First-principles data

Q: What does DFT (r2SCAN) give for a (10-10)-oriented surface of Zr<sub>2</sub>O<sub>2</sub>Te in P-3m1?
A: The surface energy is 0.7 J m-2.

Q: What does r²SCANh give for SnBeCuNaS<sub>4</sub> in I-4?
A: The theoretical band gap is 2.4 eV.